DFT results

Task: estimate the Boltzmann equation in PET-MAD, on a structure that the potential relaxed and DFT didn't result for CdGaPTe (No. 160) (temperature: 300).
Answer: mean lattice thermal conductivity at 300 K by the Boltzmann equation in a learned potential 5.74 W/(m K), lattice thermal conductivity in its best direction at 300 K by the Boltzmann equation in a learned potential 6.88 W/(m K), lattice thermal conductivity in its worst direction at 300 K by the Boltzmann equation in a learned potential 3.47 W/(m K), ratio of the best direction's lattice thermal conductivity to the worst's at 300 K by the Boltzmann equation in a learned potential 1.98, mean lattice thermal conductivity with one isotope of each element at 300 K by the Boltzmann equation in a learned potential 5.86 W/(m K) and mean width of the phonons, as a share of their frequency, at 300 K by the Boltzmann equation in a learned potential 0.98 %

Q: What does r2SCAN+rVV10 give for SrAl2Ge2As2 (R-3m) (temperature: 300)?
A: The lattice thermal conductivity along c at 300 K by the Boltzmann equation in r2SCAN is 10.55 W/(m K).

Task: estimate the DFT (r2SCAN) result for a (130)-oriented HfCoAl<sub>2</sub> surface (No. 63) (spin polarization neglected).
Answer: surface energy 2.11 J/m2

Task: estimate the DFT (r2SCAN) result for Bi<sub>4</sub>Fe<sub>3</sub>CrO<sub>12</sub> (No. 1).
Answer: volume 12.3 Å³/atom

Task: estimate the r2SCAN+rVV10 result for BNTe<sub>3</sub> (No. 150).
Answer: magnetic moment 0.00 μB/atom

Task: estimate the DFT (r2SCAN) result for BaLa<sub>2</sub>Si<sub>2</sub>S<sub>2</sub> (No. 166).
Answer: shear modulus 34 GPa and Young's modulus 87 GPa

Q: What does DFT (r2SCAN) give for KBa<sub>5</sub>Ru<sub>2</sub>H<sub>12</sub>OF (No. 83)?
A: The volume is 14.6 Å³/atom.

Q: What does DFT (r2SCAN) give for LiCdZnInTe<sub>4</sub> (No. 82)?
A: The theoretical least direct gap is 1.68 eV.

Q: What does DFT (r2SCAN) give for Nb<sub>7</sub>O<sub>12</sub>F<sub>9</sub> (No. 148) (remark: the magnetic order is undecided)?
A: The largest atomic moment is 0.31 μB, the magnetisation is 0.05 T and the size of the spin polarisation at Fermi level is 92 %.

Task: estimate the strained cells' stresses (r2SCAN+rVV10) result for Sn<sub>4</sub>Te<sub>3</sub>Se (No. 6) (temperature: 900, bands: hse06, carriers: electrons, doping: 19).
Answer: longitudinal modulus, as AMSET was given it 49 GPa

Task: estimate the r2SCAN+rVV10 result for Ge4Te5 (P-3m1).
Answer: density 6.31 g/cm³, energy above competing phases 27 meV/atom, cohesive energy 3.23 eV/atom and states at Fermi level 0.58 per eV per atom

Q: What does strained cells' levels (r2SCAN, without spin-orbit coupling) give for La<sub>3</sub>Cu<sub>3</sub>Bi<sub>4</sub> (No. 220) (temperature: 300, bands: hse06, carriers: holes, doping: 19)?
A: The holes' deformation potential is 1.3 eV.

Q: What does rev-vdW-DF2 give for MgSb(AsF<sub>3</sub>)(BF<sub>4</sub>)<sub>2</sub>F<sub>3</sub> (No. 146)?
A: The volume is 13.6 Å³/atom.

Q: What does hybrid DFT (HSE06) give for SrLaZrTaO<sub>4</sub>N<sub>2</sub> (No. 7)?
A: The formation energy is -2.73 eV/atom.

Q: What does DFT (r2SCAN) give for the (13-1) surface of Ag2PdO3 (Cm) (remark: may be polar)?
A: The surface energy is 0.81 J/m2.

Task: estimate the r2SCAN+rVV10 result for Sr<sub>3</sub>Sn<sub>4</sub>S<sub>5</sub> (No. 166).
Answer: shear modulus 20 GPa and Young's modulus 53 GPa